crystal; case; functional; remark; result
splitting of an acac ligand from adsorbed Rh(acac)3, giving adsorbed Rh(acac)2 and co-adsorbed acac, on the rhodium (211) surface precovered with 1.1 acac per square nanometre; 1.78 nm² cell, acac: acetylacetonate; harmonic transition-state theory on r2SCAN+rVV10//rev-vdW-DF2; "the same calculation in rev-vdW-DF2 missed its lab check on clean surfaces' barriers; DFT didn't follow the whole path; the slab's lower magnetic state isn't used; may be too fast, as any rise to the separated fragments isn't counted"; "log10(k_1/s⁻¹), forward step, T = 200 °C -0.6; log10(k_1/s⁻¹), forward step, T = 300 °C 1.9; log10(k_1/s⁻¹), forward step, T = 400 °C 3.7"
surface reaction SiH3N(CH3)2* → SiH2N(CH3)2* + H* on the (110) face of CsCl-type RuSi with mixed Ru–Si termination and 2.1 preadsorbed C(CH2)3 per nm²; 0.97 nm² cell, tmm: trimethylenemethane; harmonic transition-state theory on r2SCAN+rVV10//rev-vdW-DF2; "the same calculation in rev-vdW-DF2 missed its lab check on clean surfaces' barriers; an adsorbed state may be short-lived; it may split as it lands; may be too fast, as any rise to the separated fragments isn't counted"; "log10(k_1/s⁻¹), forward step, T = 200 °C 9.3; log10(k_1/s⁻¹), forward step, T = 300 °C 10.0; log10(k_1/s⁻¹), forward step, T = 400 °C 10.6"
the reaction Ir(hfac)(CO)2* → Ir(CO)2* + hfac* on Ir(111) precovered with 1.2 hfac per nm²; 1.61 nm² cell, hfac: hexafluoroacetylacetonate; harmonic transition-state theory on optB88-vdW//rev-vdW-DF2; "the same calculation in rev-vdW-DF2 missed its lab check on clean surfaces' barriers; the barrier may be too high, as the path starts above the reactants' lowest state; DFT didn't follow the whole path; may be too fast, as any rise to the separated fragments isn't counted"; "log10(k_1/s⁻¹), forward step, T = 200 °C -3.0; log10(k_1/s⁻¹), forward step, T = 300 °C -0.4; log10(k_1/s⁻¹), forward step, T = 400 °C 1.4; common logarithm of the reaction probability per surface collision from the gas phase at 300 °C, layer blocking not included 0.0"
reaction Hf(CH3O)(MeCp)2(CH3)* → Hf(cyclo[C(CH2)CHCHCHCH])(CH3O)(MeCp)(CH3)* + H* on Hf/N-terminated HfN(100); -; harmonic transition-state theory on rev-vdW-DF2; this method missed its lab check on barriers; "log10(k_1/s⁻¹), forward step, T = 200 °C 1.3; log10(k_1/s⁻¹), forward step, T = 300 °C 3.1; log10(k_1/s⁻¹), forward step, T = 400 °C 4.4; log10 of the fraction of gas-phase collisions with the surface that lead to reaction at 300 °C 0.0"
reaction MoH2Cp2* + O* → MoH2(cyclo[CCHCHCHCH])(Cp)* + OH* on Mo(110) precovered with 11.4 O per nm²; cell cross-section 1.75 nm^2; harmonic transition-state theory on rev-vdW-DF2; "this method missed its lab check on clean surfaces' barriers; an adsorbate's ring lies on the surface, and has nearly left its metal; the layer rearranges into a lower form than its reference; the layer has a lower arrangement that the search missed; the barrier may be far too high, as the path may not begin at the reactant's lowest pose; the layer rearranges into a higher form than its reference, and a lower one may exist; may be too fast, as any rise to the separated fragments isn't counted"; "base-10 logarithm of the per-site forward rate constant in s⁻¹ at 200 °C and unit coverages -3.9; base-10 logarithm of the per-site forward rate constant in s⁻¹ at 300 °C and unit coverages -0.8; base-10 logarithm of the per-site forward rate constant in s⁻¹ at 400 °C and unit coverages 1.4"
Langmuir–Hinshelwood step acac(a) + CH3CH2OH(a) → Hacac(a) + CH3CH2O(a) over Pt(111); Hacac: acetylacetone (enol), acac: acetylacetonate; harmonic transition-state theory on rev-vdW-DF2; this method missed its lab check on barriers; "base-10 logarithm of the per-site forward rate constant in s⁻¹ at 200 °C and unit coverages 10.3; base-10 logarithm of the per-site forward rate constant in s⁻¹ at 300 °C and unit coverages 10.7; base-10 logarithm of the per-site forward rate constant in s⁻¹ at 400 °C and unit coverages 10.9; base-10 logarithm of the per-site reverse rate constant in s⁻¹ at 300 °C and unit coverages 13.1"
Cl atom transfer from adsorbed MoOCl3 to the Si-terminated Mo5Si3(110) surface, leaving MoOCl2*; -; harmonic transition-state theory on rev-vdW-DF2; "this method missed its lab check on barriers; a bond is so stretched that an adsorbate may be little more than its pieces; the barrier may be too low, as DFT didn't follow the whole path"; "log10(k_1/s⁻¹), forward step, T = 200 °C 10.7; log10(k_1/s⁻¹), forward step, T = 300 °C 11.0; log10(k_1/s⁻¹), forward step, T = 400 °C 11.2"
the reaction CH3OH* → CH3* + OH* on Ru(0001) precovered with 2.9 PF3 per nm²; 1.02 nm² cell; harmonic transition-state theory on optB88-vdW//rev-vdW-DF2; "the same calculation in rev-vdW-DF2 missed its lab check on clean surfaces' barriers; the program warned about an electronic state"; "log10(k_1/s⁻¹), forward step, T = 200 °C -3.0; log10(k_1/s⁻¹), forward step, T = 300 °C -0.1; log10(k_1/s⁻¹), forward step, T = 400 °C 2.0; base-10 logarithm of the per-site reverse rate constant in s⁻¹ at 300 °C and unit coverages -6.5; common logarithm of the reaction probability per surface collision from the gas phase at 300 °C, layer blocking not included -8.1"